Computed values

formula	system	functional	remark	result
elementary step cyclo[C(CHCH3)CH(O)CHCHCH]* → cyclo[C(CHCH2)CH(O)CHCHCH]* + H* on the Rh(100) surface	-	optB88-vdW//rev-vdW-DF2	the same calculation in rev-vdW-DF2 missed its lab check	activation energy (E_a) relative to the adsorbed reactant state 0.48 eV
the reaction Ni(EtCp)2* → Ni(cyclo[C(CHCH3)CHCHCHCH])(EtCp)* + H* on Ni/Si-terminated NiSi(111) precovered with 2.6 H per nm²	1.54 nm² cell	rev-vdW-DF2	this method missed its lab check on clean surfaces' barriers	activation energy (E_a) relative to the adsorbed reactant state 0.95 eV; transition-state energy relative to that on the clean surface, both referenced to the gas phase 0.36 eV
reaction Ru(acac)2(CO)2* → Ru(acac)(CO)2* + acac* on Ru(10-15) precovered with 5.9 Si per nm²	1.69 nm² cell, acac: acetylacetonate	optB88-vdW//rev-vdW-DF2	the same calculation in rev-vdW-DF2 missed its lab check on clean surfaces' barriers; DFT didn't follow the whole path	activation energy (E_a) relative to the adsorbed reactant state 0.76 eV; E_a,app (from the gas-phase reactant) -1.20 eV
cyclopentadienyl formation on Pt(111) via cyclo[CH(O)CHCHCHCH]* → C5H5* + O*	-	rev-vdW-DF2	this method missed its lab check	activation energy (E_a) relative to the adsorbed reactant state 1.06 eV